DFT results

- In2O3:S (Ia-3, 4.17% of O sites, [S] = 1.9×10²¹ cm⁻³), periodic array of neutral dopants, at the undoped r2SCAN lattice, site symmetry 1: DFT (r2SCAN) (remark: not checked against measurements) average S nearest-neighbor distance 2.422 Å, min. NN distance of S 2.347 Å, longest S nearest-neighbor bond length 2.493 Å, S off-centering distance 0.21 Å, mean bond distance between the atom to be replaced and its first neighbours in the perfect host crystal 2.188 Å